r2SCAN+rVV10 predicts that CuAuIn₂Se₄ (I-42m, No. 121) has a wavelength of the reflectance dip of 540 nm and a reflectivity at the dip of 26 %.

r2SCAN predicts that TiCoNi₂ (P4/mmm, No. 123) has a wavelength of the reflectance dip of 480 nm and a reflectivity at the dip of 63 %.

r2SCAN gives AcAmN2 (R-3m) a wavelength of the reflectance dip of 660 nm and a reflectivity at the dip of 27 %.

r2SCAN predicts that AcPdSbH (P3m1, No. 156) has a wavelength of the reflectance dip of 620 nm and a reflectivity at the dip of 16 %.

r2SCAN predicts that Sc₅Ag₃ (P6₃/mcm, No. 193) has a wavelength of the reflectance dip of 490 nm and a reflectivity at the dip of 42 %.

r2SCAN gives Sc₄SnC₂Bi (P-6m2, No. 187) a wavelength of the reflectance dip of 720 nm and a reflectivity at the dip of 48 %.

r2SCAN gives Zr₂VNi (P4/mmm, No. 123) a wavelength of the reflectance dip of 460 nm and a reflectivity at the dip of 45 %.

r2SCAN gives AlTi₇N₈ (Fm-3m, No. 225) a wavelength of the reflectance dip of 440 nm and a reflectivity at the dip of 13 %.

r2SCAN predicts that NbIr₄Zn₃ (P4/mmm, No. 123) has a wavelength of the reflectance dip of 670 nm and a reflectivity at the dip of 48 %.

r2SCAN gives CaPd₂GaGe (P4/nmm, No. 129) a wavelength of the reflectance dip of 390 nm and a reflectivity at the dip of 32 %.

r2SCAN+rVV10 gives AgBiSe3 (Cmcm) a wavelength of the reflectance dip of 690 nm and a reflectivity at the dip of 41 %.

r2SCAN predicts that Mn3Co3Si2 (R3m) has a wavelength of the reflectance dip of 460 nm and a reflectivity at the dip of 45 %.

r2SCAN predicts that Sr₂PdAl₄Si₃ (P-4m2, No. 115) has a wavelength of the reflectance dip of 520 nm and a reflectivity at the dip of 46 %.

r2SCAN predicts that Zr₂Cu₂Zn₁₅ (R-3m, No. 166) has a wavelength of the reflectance dip of 460 nm and a reflectivity at the dip of 48 %.

r2SCAN+U predicts that quadruple perovskite Cu₃CdFe₄O₁₂ has a wavelength of the reflectance dip of 530 nm and a reflectivity at the dip of 25 %.

r2SCAN predicts that CrNi₂Pd (P4/mmm, No. 123) has a wavelength of the reflectance dip of 440 nm and a reflectivity at the dip of 50 %.